Simulation summary

Within r²SCAN+rVV10//rev-vdW-DF2, an adlayer of atomic Si on Al/Cu-terminated η2-CuAl(001) (axes b < c < a) (1.23 nm² cell) (remark: not checked against measurements; at best metastable in rev-vdW-DF2) is found to have an average formation energy per adsorbate at a coverage of 16.2 nm⁻², relative to gas-phase SiH$_{4}$ and H$_{2}$ of 0.10 eV and an average formation energy per adsorbate at a coverage of 17.0 nm⁻², relative to gas-phase SiH$_{4}$ and H$_{2}$ of 0.12 eV.